monoclinic Ca2Ni2Ga3 in C2/m, No. 12 | DFT-r2SCAN | shortest distance between two atoms: 2.399 Å
Sc3Sb2Te in C2/m | DFT-r2SCAN | shortest distance between two atoms: 2.900 Å
YWO4 in C2/c, (010) surface, 5.5 Å film | DFT-r2SCAN (remark: doubtful: the cell's symmetry or starting geometry may have kept it from a lower structure) | shortest distance between two atoms: 1.825 Å
monoclinic SrAg2Te2 in C2/c, No. 15 | DFT-HSE06 | shortest distance between two atoms: 2.739 Å
SrLaAgSe3 in P21/m | DFT-HSE06 | shortest distance between two atoms: 2.638 Å
Sr4SSe3 in P2/c | DFT-HSE06 | shortest distance between two atoms: 3.055 Å
monoclinic Fe5Pt5Pd2 in C2/m, No. 12 | DFT-PBEsol | shortest distance between two atoms: 2.593 Å
monoclinic BaPdIn in C2/m, No. 12 | DFT-r2SCAN | shortest distance between two atoms: 2.714 Å
Mo2N3 in Cm | DFT-r2SCAN | shortest distance between two atoms: 1.973 Å
monoclinic Cs2SnHg2Te4 in C2/m, No. 12 | DFT-HSE06 | shortest distance between two atoms: 2.760 Å
monoclinic Zr2VTe4 in C2/m, No. 12 | DFT-r2SCAN | shortest distance between two atoms: 2.794 Å
W3GaAl3Ge2 in C2 | DFT-r2SCAN | shortest distance between two atoms: 2.588 Å